Simulation summary

At the DFT (r2SCAN) level, an O atom (bonded to 2 In and 2 Zn; 2.97 Å from the defect) at an O vacancy holding one H (charge -1; as H on metal; the missing O was bonded to 1 In and 3 Zn; nearest metals In at 1.5 Å, Zn at 1.8 Å, Zn at 1.9 Å, Zn at 2.2 Å and In at 3.3 Å) in amorphous In-Zn-O with In:Zn = 1:3 (remark: such values missed their lab check; a learned potential made the glass; it may ionize in a larger cell; metals trap two of the electrons, and in HSE06 such forms are almost never as stable as charge +1) shows a nuclear quadrupole coupling constant C_Q of ¹⁷O of 2.49 MHz and an asymmetry parameter of the nuclear quadrupole interaction of 0.48.

According to HSE06-D3(BJ)//r2SCAN+rVV10, the reaction CH3* → CH3(g) (desorption of a radical) at a surface In atom on otherwise clean InAs(110) (a neighbouring As bears nothing, 1.57 nm² cell) (remark: not checked against measurements) has an E_desorption of 1.13 eV.